Within PET-OMAD-S (machine-learned potential), tungsten trisulfide (Im-3) (remark: without LO-TO splitting) is found to have a top zone-centre optical mode of 445 cm⁻¹.
Within HSE12s, KBiF4 (I41/amd) (remark: without LO-TO splitting) is found to have a top zone-centre optical mode of 423 cm⁻¹.
Sb2Te5 (Fdd2) (with the lattice vectors of As2Te5) was studied in PBEsol (remark: without LO-TO splitting), where its top zone-centre optical mode equals 183 cm⁻¹.
Within PBEsol, Ba2Bi2O2S3 (C2/m) ((100) biaxial strain, ε = -0.75%) (remark: without LO-TO splitting) is found to have a top zone-centre optical mode of 544 cm⁻¹.